formula & space group & system & functional & WF [eV] \\
\hline
Ni$_{2}$PtGa$_{3}$ intermetallic & Cmmm & (001) facet, without spin polarization & PBEsol & 4.48 \\
Ti$_{2}$Pd$_{5}$ intermetallic & C2/c & (11$\bar{1}$) facet & r2SCAN & 4.09 \\
CsCl-type MgRh & Pm-3m & (310) surface & r2SCAN+rVV10 & 3.90 \\
LaAuAl$_{3}$ intermetallic & I4mm & (100) facet & r2SCAN & 4.04 \\